Calculations on HfS₂:Re (space group P-3m1) with Re substituting 4.17% of Hf, [Re_Hf] = 6.2×10²⁰ cm⁻³ (ordered uncharged dopants in a bulk layered crystal, r2SCAN+rVV10-optimized lattice of the undoped material, spin-orbit effects ignored) with TASK on r²SCAN+rVV10 geometries (remark: not checked against measurements) yield a Re d-band center (minority spin, in the conduction band) relative to the valence band maximum of 1.97 eV, a minority-spin Re d conduction-band level bottom above the VBM of 1.78 eV, a maximum energy of the minority-spin Re d level within the conduction band above the VBM of 2.04 eV, a minority-spin Re d-level occupancy in the CB of 0.0 % and a Re character of the minority-spin Re d resonance in the conduction band of 46 %.